Crystal, Case, Method, Remark, Result
GaAs, "substitutional Sn on the Ga site (Sn_Ga), net charge +1 e", r2SCAN meta-GGA, -, Sn self-force constant (same in all directions) 11.4 eV/Å²
substrate-free film of 6 cation layers cut parallel to (0001) from a wurtzite-type AlN crystal (P63mc), "2×2 in-plane cell, positive termination decorated with Cl⁻ and negative termination with H⁺, 3 of each per 33 Å²", HSE06 on r²SCAN+rVV10 geometries, this method missed its lab check; sensitive to the arrangement of H; the k-mesh can miss a band edge, E_vac − E_VBM(bulk) at the positive polar surface 9.29 eV; IE from the bulk valence band edge (P⁻ face) 4.74 eV
gaseous RuOF, name: fluorooxoruthenium, B2GP-PLYP-D3(BJ)//ωB97X-D3(BJ), a ground state's spin is unsure; spin-contaminated, E_el(quartet) − E_el(doublet) 0.31 eV
isolated neutral Ta–Tl atom pair, "ΔE = E_pair − ΣE_atom, lowest electronic state identified", scalar-relativistic MP2, "not checked against measurements; lacks spin-orbit coupling, which matters here", potential energy of interaction with the atoms 1.2 Å apart 136.4 eV; potential energy of interaction with the atoms 1.3 Å apart 89.74 eV; potential energy of interaction with the atoms 1.4 Å apart 59.52 eV; potential energy of interaction with the atoms 1.5 Å apart 39.61 eV; potential energy of interaction with the atoms 1.6 Å apart 26.41 eV; potential energy of interaction with the atoms 1.8 Å apart 10.69 eV
cubic diamond (C), "F interstitial (F_i), charge state +1, free-carrier scattering neglected, defect concentration 1 × 10²⁰ cm⁻³", HSE06 (partly with r²SCAN force constants) + T-matrix and Boltzmann transport, "the same calculation in r2SCAN missed its lab check on dopants that give free carriers; from a small supercell, whose images affect the defect strongly; rough, as an atom is too loosely held to be harmonic", average defect scattering rate of 4 THz phonons from the force-constant difference alone 0.34 ns⁻¹; average defect scattering rate of 6 THz phonons from the force-constant difference alone 59 ns⁻¹; average defect scattering rate of 8 THz phonons from the force-constant difference alone 25 ns⁻¹; average defect scattering rate of 12 THz phonons from the force-constant difference alone 19 ns⁻¹; average defect scattering rate of 16 THz phonons from the force-constant difference alone 70 ns⁻¹; average defect scattering rate of 24 THz phonons from the force-constant difference alone 87 ns⁻¹
gas-phase dissociation SnMe2(OMe) → SnMe(OMe) + CH3, -, r²SCAN-D4//ωB97X-D3(BJ), not checked against measurements, ΔE_diss(0 K) 1.19 eV
bcc Mo(110) / D022 Al3Ti(112) junction, "from bottom to top, 12:3 cell coincidence, strain no more than 0.8%, close-packed rows aligned", PBEsol + Landauer transport, the same calculation in r2SCAN missed its lab check on sharp joins of pure metals; an idealized interface, "specific resistance 1.70 fΩ m²; average electron reflection coefficient, incident from the bottom Mo 73.3 %; mean electron reflection probability for incidence from the upper Al3Ti 36.9 %; Landauer conductance per unit cross-sectional area 0.3247 ×10¹⁵ S/m²"
"indium gallium oxide (amorphous, 1 In per 5 Ga)", "O atom (bonded to 3 Ga; 2.62 Å from the defect) at an O vacancy holding two H (charge 0; as two H on metals; the missing O was bonded to 3 Ga; nearest metals Ga at 2.0 Å, Ga at 2.0 Å, Ga at 2.5 Å, Ga at 3.2 Å and Ga at 3.6 Å)", r2SCAN meta-GGA, not checked against measurements; a learned potential made the glass; with the core hole its sign may differ, "initial-state O 1s core-level binding energy shift relative to the O average in the defect-free film -0.90 eV; O 1s binding energy shift in the initial-state approximation, relative to the same atom without the defect -0.19 eV"